Within r2SCAN, Ti2NbV2B6 (space group Cmmm) is found to have an average interband ε₂ between 800 and 2500 nm of 38.
LaSnSb (space group Cmcm) was studied in r2SCAN+rVV10, where its occupied Sn 5p band centre relative to E_F equals -2.14 eV, its number of electrons in occupied 5s states per Sb atom equals 1.6, its occupied Sb 5s band centre relative to E_F equals -9.36 eV, its number of electrons in occupied 5p states per Sb atom equals 3.2 and its occupied Sb 5p band centre relative to E_F equals -2.80 eV.
Within r2SCAN, Ca7Sb3O2 (space group I4/mmm) is found to have a number of electrons in occupied 5s states per Sb atom of 1.8, an occupied Sb 5s band centre relative to E_F of -10.36 eV, a number of electrons in occupied 5p states per Sb atom of 4.9, an occupied Sb 5p band centre relative to E_F of -3.48 eV, a number of electrons in occupied 2p states per O atom of 5.4 and an occupied O 2p band centre relative to E_F of -5.89 eV.
Within r2SCAN, Zr7As4 (space group C2/m) is found to have a free-carrier plasma frequency of 2.05 eV, an RMS Fermi velocity of 2.27 ×10⁵ m/s, a product of electrical resistivity ρ and carrier mean free path λ of 29.1 ×10⁻¹⁶ Ω m², a minimum plasma frequency of 1.57 eV, a maximum plasma frequency of 2.63 eV and a ρλ product along the best axis of 19.0 ×10⁻¹⁶ Ω m².
KCd4Sb3 (space group R-3m) was studied in r2SCAN+rVV10, where its reflectivity (450 nm) equals 51 %, its reflectivity (550 nm) equals 44 %, its reflectivity (633 nm) equals 38 % and its reflectivity (650 nm) equals 37 %.
Sc5Fe2Ag (space group I4/mcm) was studied in r2SCAN, where its scandium 3d density of states at the Fermi energy per eV per scandium atom equals 0.95, its iron 3d density of states at the Fermi energy per eV per iron atom equals 0.51 and its silver 4d density of states at the Fermi energy per eV per silver atom equals 0.034.
Within r2SCAN, CuAg2Al6 (space group Immm) is found to have an E_form of -0.07 eV/atom.
LaAuN (space group P4/nmm) was studied in r2SCAN, where its density of states at the Fermi level equals 0.27 per eV per atom.
Tb2Ir3Ge5 (space group Ibam) was studied in r2SCAN, where its C44 equals 74.4 GPa, its C55 equals 39.7 GPa and its C66 equals 72.9 GPa.
Within r2SCAN+rVV10 shifted to the HSE06 gap, C10H14N2O5 (space group P1) is found to have a long-wavelength refractive index of 1.66, an electronic part of the relative permittivity (ε_el) of 2.75, a n(589 nm) of 1.69, an optical anisotropy Δn in the long-wavelength limit of 0.259, a birefringence at 589 nm of 0.295 and an Abbe number V_d of 32.
Within r2SCAN, CaMg3Al8 (space group P3m1) is found to have an imaginary part of the interband dielectric function at 3 eV of 11 and an imaginary part of the interband dielectric function at 5 eV of 2.5.
Within r2SCAN, Ca2MnRh4Sb3 (space group P-4m2) is found to have a Mn-site μ_spin magnitude (incl. SOC) of 3.91 μ_B.